DFT results

formula  system  functional  remark  result
2-atom Cu nucleus on a Ti(0001) substrate  energetically best arrangement flat on the substrate  PBEsol  the program warned about an electronic state; the slab's magnetism may be an artefact  shortest intracluster Cu–Cu distance 2.53 Å; closest contact with a surface Ti atom 2.40 Å; net Hirshfeld spin moment of the cluster 0.0 μB; cluster–substrate binding energy excluding the relaxation of the detached cluster (positive = bound) 5.90 eV
supported Cu_5 cluster on bare WC(0001), W-terminated  lowest-energy non-flat-lying structure  r2SCAN+rVV10  -  shortest intracluster Cu–Cu distance 2.35 Å; closest contact with a surface W atom 2.43 Å; total Bader charge of the cluster -0.97 e; net Hirshfeld spin moment of the cluster 0.0 μB; cluster–substrate binding energy excluding the relaxation of the detached cluster (positive = bound) 10.68 eV
a 6-atom Cu cluster on Al(111)  lowest flat-lying form  r2SCAN+rVV10  -  shortest intracluster Cu–Cu distance 2.48 Å; closest contact with a surface Al atom 2.38 Å; net Hirshfeld spin moment of the cluster 0.0 μB; cluster–substrate binding energy excluding the relaxation of the detached cluster (positive = bound) 10.17 eV
Cu_4 on TiN(111) with the next N plane completely substituted by NH groups  lowest-energy non-flat-lying structure  r2SCAN+rVV10  an idealized termination  shortest intracluster Cu–Cu distance 2.32 Å; closest contact with a surface N atom 2.00 Å; total Bader charge of the cluster 1.12 e; net Hirshfeld spin moment of the cluster 0.0 μB; cluster–substrate binding energy excluding the relaxation of the detached cluster (positive = bound) 3.67 eV
a 5-atom Cu cluster on Ru(0001), with a full layer of H in fcc hollows  lowest heaped or upright form  r2SCAN+rVV10  -  shortest intracluster Cu–Cu distance 2.33 Å; closest contact with a surface H atom 1.85 Å; total Bader charge of the cluster 0.87 e; net Hirshfeld spin moment of the cluster 0.0 μB; cluster–substrate binding energy excluding the relaxation of the detached cluster (positive = bound) 7.59 eV
Cu_4 cluster on the clean α-Al₂O₃(0001) surface  lowest-energy non-flat-lying structure  r2SCAN+rVV10  -  shortest intracluster Cu–Cu distance 2.24 Å; closest contact with a surface O atom 2.10 Å; total Bader charge of the cluster -0.04 e; net Hirshfeld spin moment of the cluster 0.0 μB; cluster–substrate binding energy excluding the relaxation of the detached cluster (positive = bound) 3.90 eV
Cu4 on θ-TaN(0001) terminated by a full NH layer in place of the next N  lowest-energy non-flat-lying structure  PBEsol  an idealized termination  shortest intracluster Cu–Cu distance 2.33 Å; closest contact with a surface N atom 1.97 Å; total Bader charge of the cluster 0.88 e; net Hirshfeld spin moment of the cluster 0.0 μB; cluster–substrate binding energy excluding the relaxation of the detached cluster (positive = bound) 3.12 eV
cluster of 4 copper atoms on the (100) face of silicon (2×1 reconstruction), with one OH and one H coadsorbed on every dimer and all OH lined up on one side of the row  energetically best arrangement flat on the substrate  r2SCAN+rVV10  an atom lies within the surface; the flat form isn't level  shortest intracluster Cu–Cu distance 2.27 Å; closest contact with a surface H atom 1.63 Å; net Hirshfeld spin moment of the cluster 0.0 μB; cluster–substrate binding energy excluding the relaxation of the detached cluster (positive = bound) 4.86 eV
a 3-atom Cu cluster on bare NiSi(010), in the setting Pnma, whose b is the shortest axis  lowest form found, including any reaction with the surface  r2SCAN+rVV10  it reacts with the surface, and a lower structure may well be missing; the thin slab distorts; the surface is metastable, as it has a lower form  shortest intracluster Cu–Cu distance 2.50 Å; closest contact with a surface Si atom 2.31 Å; total Bader charge of the cluster -0.09 e; net Hirshfeld spin moment of the cluster 0.0 μB; cluster–substrate binding energy excluding the relaxation of the detached cluster (positive = bound) 9.92 eV
a 2-atom Cu cluster on bare rutile TiO2(110)  lowest heaped or upright form  r2SCAN+rVV10  the heaped form may be barely stable, or a saddle; depends on the slab's thickness  shortest intracluster Cu–Cu distance 2.20 Å; closest contact with a surface O atom 1.98 Å; total Bader charge of the cluster 0.39 e; net Hirshfeld spin moment of the cluster 0.3 μB; cluster–substrate binding energy excluding the relaxation of the detached cluster (positive = bound) 1.48 eV
a 4-atom Cu cluster on bare hexagonal La2O3(0001)  lowest heaped or upright form  r2SCAN+rVV10  -  shortest intracluster Cu–Cu distance 2.23 Å; closest contact with a surface O atom 1.87 Å; total Bader charge of the cluster -0.05 e; net Hirshfeld spin moment of the cluster 0.0 μB; cluster–substrate binding energy excluding the relaxation of the detached cluster (positive = bound) 3.38 eV
6-atom copper nucleus on the clean NiAl(110) surface  lowest-energy non-flat-lying structure  r2SCAN+rVV10  -  shortest intracluster Cu–Cu distance 2.32 Å; closest contact with a surface Ni atom 2.33 Å; total Bader charge of the cluster -1.49 e; net Hirshfeld spin moment of the cluster 0.0 μB; cluster–substrate binding energy excluding the relaxation of the detached cluster (positive = bound) 10.19 eV
cluster of 4 Cu atoms on a single layer of 1T-PtSe₂  lowest-energy non-flat-lying structure  r2SCAN+rVV10  -  shortest intracluster Cu–Cu distance 2.28 Å; closest contact with a surface Se atom 2.44 Å; total Bader charge of the cluster 0.75 e; net Hirshfeld spin moment of the cluster 0.0 μB; cluster–substrate binding energy excluding the relaxation of the detached cluster (positive = bound) 3.86 eV
a 3-atom Cu cluster on bare RuAl(110)  lowest flat-lying form  PBEsol  -  shortest intracluster Cu–Cu distance 2.47 Å; closest contact with a surface Ru atom 2.39 Å; total Bader charge of the cluster -0.51 e; net Hirshfeld spin moment of the cluster 0.0 μB; cluster–substrate binding energy excluding the relaxation of the detached cluster (positive = bound) 7.36 eV
Cu6 cluster adsorbed on monolayer WS₂  energetically best arrangement flat on the substrate  r2SCAN+rVV10  the flat form isn't level  shortest intracluster Cu–Cu distance 2.35 Å; closest contact with a surface S atom 2.24 Å; total Bader charge of the cluster 0.62 e; net Hirshfeld spin moment of the cluster 0.0 μB; cluster–substrate binding energy excluding the relaxation of the detached cluster (positive = bound) 3.20 eV
Cu_4 cluster on α-cristobalite SiO₂(101) with 4.9 Si-CH₃ groups per nm²  lowest-energy non-flat-lying structure  r2SCAN+rVV10  -  shortest intracluster Cu–Cu distance 2.22 Å; closest contact with a surface O atom 2.04 Å; total Bader charge of the cluster 0.05 e; net Hirshfeld spin moment of the cluster 0.0 μB; cluster–substrate binding energy excluding the relaxation of the detached cluster (positive = bound) 1.41 eV
3-atom Cu nanocluster on the (0001) face of 4H-SiC, with one hydrogen atom bound to each outermost silicon atom  lowest-energy non-flat-lying structure  r2SCAN+rVV10  -  shortest intracluster Cu–Cu distance 2.27 Å; closest contact with a surface H atom 1.53 Å; total Bader charge of the cluster 0.01 e; net Hirshfeld spin moment of the cluster 0.5 μB; cluster–substrate binding energy excluding the relaxation of the detached cluster (positive = bound) 1.73 eV
5-atom copper nucleus on the clean InP(110) surface  energetically best arrangement flat on the substrate  r2SCAN+rVV10  -  shortest intracluster Cu–Cu distance 2.31 Å; closest contact with a surface P atom 2.18 Å; total Bader charge of the cluster -0.02 e; net Hirshfeld spin moment of the cluster 0.3 μB; cluster–substrate binding energy excluding the relaxation of the detached cluster (positive = bound) 7.50 eV
Cu_2 cluster on β-Si₃N₄(101̄0) with 4.5 NH₂ and 4.5 NH groups per nm²  lowest-energy non-flat-lying structure  r2SCAN+rVV10  may include a change of the surface itself; an atom lies within the surface  shortest intracluster Cu–Cu distance 2.23 Å; closest contact with a surface N atom 2.06 Å; total Bader charge of the cluster -0.09 e; net Hirshfeld spin moment of the cluster 0.0 μB; cluster–substrate binding energy excluding the relaxation of the detached cluster (positive = bound) 2.01 eV
a 2-atom Cu cluster on bare TiC(100)  lowest flat-lying form  r2SCAN+rVV10  -  shortest intracluster Cu–Cu distance 2.34 Å; closest contact with a surface C atom 1.88 Å; total Bader charge of the cluster 0.14 e; net Hirshfeld spin moment of the cluster 0.6 μB; cluster–substrate binding energy excluding the relaxation of the detached cluster (positive = bound) 3.84 eV
a 6-atom Cu cluster on bare Ge(100), with buckled dimers (p(2×2))  lowest heaped or upright form  r2SCAN+rVV10  an atom lies within the surface  shortest intracluster Cu–Cu distance 2.38 Å; closest contact with a surface Ge atom 2.37 Å; total Bader charge of the cluster 0.34 e; net Hirshfeld spin moment of the cluster 0.0 μB; cluster–substrate binding energy excluding the relaxation of the detached cluster (positive = bound) 10.33 eV
Cu2 cluster adsorbed on monolayer WSe₂  energetically best arrangement flat on the substrate  r2SCAN+rVV10  -  shortest intracluster Cu–Cu distance 2.29 Å; closest contact with a surface Se atom 2.42 Å; total Bader charge of the cluster 0.28 e; net Hirshfeld spin moment of the cluster 0.0 μB; cluster–substrate binding energy excluding the relaxation of the detached cluster (positive = bound) 1.34 eV
a 5-atom Cu cluster on bare α-MoO3(010)  lowest flat-lying form  r2SCAN+rVV10  may include a change of the surface itself; the program warned about an electronic state  shortest intracluster Cu–Cu distance 2.30 Å; closest contact with a surface O atom 1.84 Å; total Bader charge of the cluster 2.09 e; net Hirshfeld spin moment of the cluster 0.9 μB; cluster–substrate binding energy excluding the relaxation of the detached cluster (positive = bound) 6.23 eV
adsorbed copper cluster of 5 atoms on clean monoclinic HfO₂(1̄11)  lowest-energy non-flat-lying structure  r2SCAN+rVV10  -  shortest intracluster Cu–Cu distance 2.24 Å; closest contact with a surface O atom 1.85 Å; total Bader charge of the cluster 0.17 e; net Hirshfeld spin moment of the cluster 0.8 μB; cluster–substrate binding energy excluding the relaxation of the detached cluster (positive = bound) 5.15 eV